crystal	system	functional	remark	result
Cu(acac) + H2O → CuH(acac)(OH) (oxidative addition, gas phase)	acac: acetylacetonate	ωB97X-D3(BJ)	a species has a lower, rearranged form	O···H distance for the cleaved bond in the product 2.03 Å; BO_Mayer(O–H) of the broken bond in the product 0.09; length of the newly formed Cu–O bond in the product 1.77 Å; product Mayer bond order for the newly created Cu–O bond 1.03; length of the newly formed Cu–H bond in the product 1.41 Å; product Mayer bond order for the newly created Cu–H bond 0.81
the gas-phase abstraction Nb(CH3)3Cl2 + O → Nb(CH2)(CH3)2Cl2 + OH	-	ωB97X-D3(BJ)	-	interatomic distance R(O-H) of the newly created bond in the second product 0.98 Å; Mayer bond order (MBO) of the newly formed O–H bond in the second product 0.99; Hirshfeld charge at the O center of the second product -0.17 e
reactant complex of the gas-phase oxidative addition Ru(cymene) + CH3OH → RuH(cymene)(CH3O)	triplet; cymene: p-cymene	ωB97X-D3(BJ)	-	distance between the O and H atoms whose bond is broken in the reaction 0.96 Å; Mayer bond order of the reaction's scissile O–H bond 0.96; r_Ru–O (bond formed during the reaction) 2.26 Å; Ru-O MBO (bond formed on reaction) 0.19; r_Ru–H (bond formed during the reaction) 2.77 Å; Ru-H MBO (bond formed on reaction) 0.00